| Formula | System | Functional | Remark | Result |
|---|---|---|---|---|
| amorphous Al2O3 with 7.2 OH per 100 Å² of surface | reaction O-[C3H9Si]* + WCl5 → O-WCl4* + [C3H9Si]Cl at a full inhibitor layer of (dimethylamino)trimethylsilane (bound by SiMe3(NMe2) + H* → SiC3H9* + C2H7N; 2.7 per nm²), 1.11 nm² periodic slab model | HSE06-D3(BJ)//r2SCAN+rVV10 | not checked against measurements; one patch of a glass that a learned potential made; the slab has a lower form | transition-state energy (relative to the separated reactants) 0.41 eV; activation barrier (from the adsorbed state) 1.28 eV; reaction energy (from the separated reactants to the adsorbed products) -1.27 eV; reaction energy (from the separated reactants to the separated products) -0.94 eV |
| amorphous Ta2O5 with 4.7 OH per 100 Å² of surface | reaction [C2H3O2]H* + Hf(NMe2)4 → [C2H3O2]Hf(NMe2)3* + HNMe2 (Hf(NMe2)4 = tetrakis(dimethylamido)hafnium) at a full inhibitor layer of acetic acid (bound by AcOH + OH* → C2H3O2* + H2O; 3.9 per nm²), less one molecule per cell,, 1.27 nm² periodic slab model | HSE06-D3(BJ)//r2SCAN+rVV10 | not checked against measurements; one patch of a glass that a learned potential made; the slab has a lower form | transition-state energy (relative to the separated reactants) -1.25 eV; activation barrier (from the adsorbed state) 0.27 eV; reaction energy (from the separated reactants to the adsorbed products) -2.90 eV; reaction energy (from the separated reactants to the separated products) -2.22 eV |
| low-k organosilicate glass (SiCOH) with a 1:1 CH3:Si ratio (Si22C22O33H66 supercell) | reaction Si-O + HF → Si-F + H-O of one molecule with one Si-O bond, one typical bond, r = 1.63 Å, θ(Si–O–Si) = 133°, nearest neighbors of attacked Si: 3 O and 1 C, of leaving O: 2 Si | r2SCAN on r2SCAN+rVV10 geometries | barely checked against measurements; the glass is a bond-switching model; probably about 0.2 eV too low, to judge by coupled cluster on molecules | transition-state energy (relative to the free gas and the empty glass) 1.02 eV; activation barrier (from the molecule's lowest state beside the bond) 1.17 eV |
| bare Mo(110) | reaction Ru(EtCp)2 → Ru(EtCp)* + EtCp* (Ru(EtCp)2 = bis(ethylcyclopentadienyl)ruthenium) at a full inhibitor layer of ethanol (bound by EtOH → C2H5O* + ½ H2; 5.9 per nm²), less one molecule per cell,, 1.54 nm² cell | optB88-vdW//r2SCAN+rVV10 | not checked against measurements; a spectator ligand has slipped on or left its metal; from a constrained structure, not a true saddle; the reference layer relaxed to a lower form; the top may be a constrained point on the way into the layer | transition-state energy (relative to the separated reactants) 1.49 eV; activation barrier (from the adsorbed state) 2.29 eV; shift of the transition-state energy by the inhibitor (inhibited less uninhibited surface, each at its best site) 3.66 eV |
| Cu2O(100) with bridging OH at an areal density of 5.6/nm², standing in for copper's native oxide | reaction [C4H10O3P]* + Ru(tmm)(CO)3 → [C4H10O3P]Ru(tmm)(CO)2* + CO (Ru(tmm)(CO)3 = tricarbonyl(trimethylenemethane)ruthenium) at a full inhibitor layer of butylphosphonic acid (bound by BuPO3H2 + OH* → PC4H10O3* + H2O; 5.6 per nm²), less one molecule per cell,, 1.43 nm² periodic slab model | optB88-vdW//r2SCAN+rVV10 | not checked against measurements; from a constrained structure, not a true saddle; other bonds change too; the reference layer relaxed to a lower form | transition-state energy (relative to the separated reactants) 3.86 eV; activation barrier (from the adsorbed state) 4.68 eV |
| hydroxylated m-ZrO2(-111) with 4.5 bridging OH/nm² | reaction O-[C3H9Si]* + Ru(EtCp)2 → O-Ru(EtCp)* + [C3H9Si]EtCp (Ru(EtCp)2 = bis(ethylcyclopentadienyl)ruthenium) at a full inhibitor layer of (dimethylamino)trimethylsilane (bound by SiMe3(NMe2) + H* → SiC3H9* + C2H7N; 3.0 per nm²), 1.33 nm² periodic slab model | optB88-vdW//r2SCAN+rVV10 | not checked against measurements; from a constrained structure, not a true saddle | transition-state energy (relative to the separated reactants) 5.41 eV; activation barrier (from the adsorbed state) 6.17 eV |
| bare C54-TiSi2(001) | reaction MoO2Cl2 → MoO2Cl* + Cl* at a full inhibitor layer of acetic acid (bound by AcOH → C2H3O2* + H*; 3.2 per nm²), less one molecule per cell,, 1.57 nm² cell | rev-vdW-DF2//r2SCAN+rVV10 | not checked against measurements; its electronic state is in doubt; the slab has a lower form | transition-state energy (relative to the separated reactants) -2.81 eV; reaction energy (from the separated reactants to the adsorbed products) -3.06 eV |
| amorphous SiO2 with 4.1 OH per 100 Å² of surface | reaction [C2H3O2]* + HfCl4 → Cl* + [C2H3O2]HfCl3 at a full inhibitor layer of acetic acid (bound by AcOH + OH* → C2H3O2* + H2O; 3.4 per nm²), less one molecule per cell,, 1.45 nm² periodic slab model | r2SCAN+rVV10 | not checked against measurements; one patch of a glass that a learned potential made; the slab has a lower form | transition-state energy (relative to the separated reactants) 0.18 eV; activation barrier (from the adsorbed state) 1.45 eV; reaction energy (from the separated reactants to the adsorbed products) -0.86 eV; reaction energy (from the separated reactants to the separated products) 0.06 eV |
| amorphous Si40C44H60 (SiC:H, [H] = 42 at.%) | reaction Si-CH3 + HCl → Si-Cl + CH4 of one molecule with one Si-CH3 bond, site-averaged over 3 representative bonds | r2SCAN on r2SCAN+rVV10 geometries | barely checked against measurements; the glass is a bond-switching model; probably about 0.2 eV too low, to judge by coupled cluster on molecules; at some sites a higher saddle may lie on the way | transition-state energy (relative to the free gas and the empty glass) 1.68 eV; activation barrier (from the molecule's lowest state beside the bond) 1.24 eV |
| amorphous HfO2 with 6.7 OH per 100 Å² of surface | reaction [C4H9S]* + Ru(tmm)(CO)3 → [C4H9S]Ru(tmm)(CO)2* + CO (Ru(tmm)(CO)3 = tricarbonyl(trimethylenemethane)ruthenium) at a full inhibitor layer of butanethiol (bound by BuSH + OH* → C4H9S* + H2O; 3.3 per nm²), 1.19 nm² periodic slab model | optB88-vdW//r2SCAN+rVV10 | not checked against measurements; an unconfirmed saddle; one patch of a glass that a learned potential made | transition-state energy (relative to the separated reactants) 0.76 eV; activation barrier (from the adsorbed state) 1.60 eV |
| amorphous SiCN:H with a hydrogen content of 39 at.% (simulation cell Si36N22C28H54) | reaction Si-H + H2S → Si-SH + H2 of one molecule with one Si-H bond, site-averaged over 3 representative bonds | r2SCAN+rVV10 | barely checked against measurements; the glass is a bond-switching model; probably about 0.2 eV too low, to judge by coupled cluster on molecules | transition-state energy (relative to the free gas and the empty glass) 1.79 eV; activation barrier (from the molecule's lowest state beside the bond) 2.18 eV |
| a-TiSi2O6 | reaction Ti-O + H2O → Ti-OH + H-O of one molecule with one Ti-O bond, reaction at Ti in 5-fold O coordination, cleaving a representative 1.8 Å bond to O that links 1 Si and 1 Ti at an angle of 123° | rev-vdW-DF2 on r2SCAN+rVV10 geometries | barely checked against measurements; a learned potential made the glass; probably about 0.2 eV too low, to judge by coupled cluster on molecules; the search is unsure in glasses with a metal; the attacked bond doesn't fully break; a higher saddle may lie on the way | transition-state energy (relative to the free gas and the empty glass) 0.57 eV |
| clean W(110) surface | reaction Hf(NMe2)4 → Hf(NMe2)3* + NMe2* (Hf(NMe2)4 = tetrakis(dimethylamido)hafnium) at a full inhibitor layer of butyl(dimethylamino)dimethylsilane (bound by SiMe2(nBu)(NMe2) → SiC8H20N* + ½ H2; 2.0 per nm²), less one molecule per cell,, 1.48 nm² periodic slab model | r2SCAN+rVV10 | not checked against measurements; from a constrained structure, not a true saddle; the top may be a constrained point on the way into the layer | transition-state energy (relative to the separated reactants) -0.52 eV; shift of the transition-state energy by the inhibitor (inhibited less uninhibited surface, each at its best site) 3.06 eV |
| amorphous Si3N4 surface with 4.3 NH2 nm⁻² and 4.3 NH nm⁻² | reaction Mo(CO)6 → MoC6O6(NH2)* (in which the surface's Si-N bond parts, with what it took from the surface in brackets) at a full inhibitor layer of trichloro(propyl)silane (bound by Si(nPr)Cl3 + H* → SiC3H7Cl2* + HCl; 2.6 per nm²), less one molecule per cell,, 1.16 nm² periodic slab model | optB88-vdW//r2SCAN+rVV10 | not checked against measurements; from a constrained structure, not a true saddle; its edge-sharing tetrahedra may be unusually reactive; one patch of a glass that a learned potential made; the slab has a lower form | transition-state energy (relative to the separated reactants) 1.45 eV; activation barrier (from the adsorbed state) 2.12 eV; shift of the transition-state energy by the inhibitor (inhibited less uninhibited surface, each at its best site) 0.55 eV |
| amorphous WO3 with 4.1 OH/nm² (model of the native oxide on W) | reaction O-H* + Ru(tmm)(CO)3 → O-Ru(CO)3(tmm·H)* (Ru(tmm)(CO)3 = tricarbonyl(trimethylenemethane)ruthenium) at a full inhibitor layer of acetic acid (bound by AcOH + OH* → C2H3O2* + H2O; 3.4 per nm²), 1.46 nm² periodic slab model | optB88-vdW//r2SCAN+rVV10 | not checked against measurements; an unconfirmed saddle; one patch of a glass that a learned potential made | transition-state energy (relative to the separated reactants) 0.52 eV; activation barrier (from the adsorbed state) 1.48 eV; shift of the transition-state energy by the inhibitor (inhibited less uninhibited surface, each at its best site) 0.39 eV |
| clean Ru(0001) surface | reaction HfCp(NMe2)3 → C11H22HfN3* + H* (by C-H scission; HfCp(NMe2)3 = (cyclopentadienyl)tris(dimethylamido)hafnium) at a full inhibitor layer of thiophene (bound by thiophene → C4H4S*; 2.5 per nm²), 1.57 nm² periodic slab model | r2SCAN+rVV10 | not checked against measurements | transition-state energy (relative to the separated reactants) -0.29 eV; activation barrier (from the adsorbed state) 0.71 eV; shift of the transition-state energy by the inhibitor (inhibited less uninhibited surface, each at its best site) 2.76 eV; reaction energy (from the separated reactants to the adsorbed products) -0.39 eV |
| hydroxylated wurtzite ZnO(0001), with 5.6 bridging OH per nm² | reaction O-H* + SiH3(NiPr2) → O-SiH3* + HNiPr2 (first ligand exchange), 1.08 nm² cell | r2SCAN+rVV10 | this method missed its lab check on barriers; a barrierless path may exist; the polar slab has an unscreened field | transition-state energy (relative to the separated reactants) -1.15 eV; reverse barrier (from the adsorbed products) 0.05 eV |
| clean Co(0001) surface | reaction CoCp2 → C10H9Co* + H* (by C-H scission; CoCp2 = bis(cyclopentadienyl)cobalt) at a full inhibitor layer of (dimethylamino)trimethylsilane (bound by SiMe3(NMe2) → SiC5H14N* + ½ H2; 2.0 per nm²), less one molecule per cell,, 1.47 nm² periodic slab model | r2SCAN+rVV10 | not checked against measurements; its electronic state is in doubt | transition-state energy (relative to the separated reactants) -0.76 eV; activation barrier (from the adsorbed state) 0.37 eV; shift of the transition-state energy by the inhibitor (inhibited less uninhibited surface, each at its best site) 0.24 eV; reaction energy (from the separated reactants to the adsorbed products) -1.69 eV |
| amorphous SiN:H network in which H makes up 20% of the atoms (Si44N62H26 cell) | reaction Si-N + H2O → Si-OH + H-N of one molecule with one Si-N bond, at one 1.79 Å bond picked for a low transition state and for a low product, with the attacked Si bonded to 1 H and 3 N, and the leaving N to 1 H and 2 Si at angles of 109° and 136° to the bond | r2SCAN+rVV10 | barely checked against measurements; the glass is a bond-switching model; probably about 0.2 eV too low, to judge by coupled cluster on molecules; includes a lasting rearrangement of the glass | transition-state energy (relative to the free gas and the empty glass) -0.08 eV |
| bare (100) face of TiN | reaction [C4H9O3P]H* + Ru(EtCp)2 → [C4H9O3P]Ru(EtCp)* + EtCpH (Ru(EtCp)2 = bis(ethylcyclopentadienyl)ruthenium) at a full inhibitor layer of butylphosphonic acid (bound by BuPO3H2 → PC4H10O3* + ½ H2; 5.6 per nm²), 1.78 nm² periodic slab model | r2SCAN+rVV10 | not checked against measurements; from a constrained structure, not a true saddle | transition-state energy (relative to the separated reactants) 8.85 eV |
| amorphous MoO3, OH coverage 4.1 nm⁻² (native MoOx model) | reaction [C6H6N]* + HfCl4 → Cl* + [C6H6N]HfCl3 at a full inhibitor layer of aniline (bound by aniline + OH* → C6H6N* + H2O; 2.7 per nm²), 1.46 nm² periodic slab model | optB88-vdW//r2SCAN+rVV10 | not checked against measurements; from a constrained structure, not a true saddle; one patch of a glass that a learned potential made; the products lie above the transition state | transition-state energy (relative to the separated reactants) 0.24 eV |
| organosilicate glass (SiCOH) with CH2 as a quarter of its bridges (modelled as Si32C16O48H32) | reaction Si-O + HF → Si-F + H-O of one molecule with one Si-O bond, at one 1.62 Å bond picked for a low transition state, with the attacked Si bonded to 3 O and 1 C, and the leaving O to 2 Si at an angle of 127° to the bond | PBE0-D3(BJ) on r2SCAN+rVV10 geometries | barely checked against measurements; the glass is a bond-switching model; probably about 0.2 eV too low, to judge by coupled cluster on molecules; the attacked bond doesn't fully break | transition-state energy (relative to the free gas and the empty glass) 0.59 eV; activation barrier (from the molecule's lowest state beside the bond) 1.11 eV |
| amorphous silicon oxycarbide with 9% C and no H (modelled as Si42C10O64) | reaction Si-C + H2O → Si-OH + H-C of one molecule with one Si-C bond, lowest found in a search over such bonds | r2SCAN+rVV10 | barely checked against measurements; the glass is a bond-switching model; probably about 0.2 eV too low, to judge by coupled cluster on molecules | transition-state energy (relative to the free gas and the empty glass) 0.30 eV |
| amorphous TiO2 with 4.1 OH per nm² | reaction O-H* + MoO2(acac)2 → O-MoO(OH)(acac)2* (MoO2(acac)2 = bis(acetylacetonato)dioxomolybdenum), 1.46 nm² cell | HSE06-D3(BJ)//r2SCAN+rVV10 | r2SCAN+rVV10 missed its lab check on barriers; a higher saddle may lie on the way; a lower path may exist; one patch of a glass that a learned potential made | transition-state energy (relative to the separated reactants) -0.56 eV |